PET-OMat-S (machine-learned potential) run on tetragonal Ca₄BiSe₂I (No. 139) finished: E_f = -1.52 eV atom⁻¹
DFT (r2SCAN) run on cubic Fr₂KYI₆ (No. 225) finished: atomic volume = 51.2 A^3/atom